Simulation summary

Q: What does r2SCAN-D4//ωB97X-D3(BJ) give for the gas-phase electron-impact dissociative ionization e + ReO2F → ReOF⁺ + O + 2e (remark: not checked against measurements)?
A: The thermodynamic threshold (T = 0 K) is 16.17 eV.

Q: What does B2GP-PLYP-D3(BJ)//ωB97X-D3(BJ) give for the gas-phase dissociative electron attachment e⁻ + CoMe(CO)2 → CoMe(CO)⁻ + CO (remark: not checked against measurements)?
A: The thermodynamic threshold (T = 0 K) is 0.42 eV.